Q: What does DFT-LDA give for V3Se4Te2 in P3m1 (no spin) (remark: doubtful: it includes the strain energy of another functional's geometry)?
A: The energy relative to the ferromagnetic start is -7.35 meV per V atom.